H diffusion along the Σ3 (112)[1-10] symmetric tilt grain boundary in fcc Rh
functional: r²SCAN
remark: this method missed its lab check
Em(H_i) along [1-10]: 0.09 eV
Em(H_i) along [11-1]: 0.63 eV

H diffusion along the coincidence interface of Ru(0001) with Ti-terminated TiN(111), matched at 16:13 surface cells, rotated by 13.9°, TiN strained by 0.3% and 0.3%
functional: RPBE
remark: the same calculation in r2SCAN missed its lab check; an idealized interface
Em(H_i) along [2-1-10]: 0.61 eV
Em(H_i) along [01-10]: 0.61 eV

H diffusion along the coincidence interface of Rh(111) with N-terminated TiN(111), matched at 16:13 surface cells, rotated by 13.9°, TiN strained by -0.4% and -0.4%
functional: RPBE
remark: the same calculation in r2SCAN missed its lab check; an idealized interface
Em(H_i) along [-101]: 0.31 eV
Em(H_i) along [1-21]: 0.31 eV